Simulation summary

formula & space group & method & formation energy of a 5 nm nanoparticle from MLIP-relaxed slabs (no DFT relaxation) [eV/atom] \\
\hline
Nb$_5$Pd$_2$ & I4/mmm, #139 & r2SCAN+rVV10, with faces that a learned potential relaxed and DFT didn't & 0.139 \\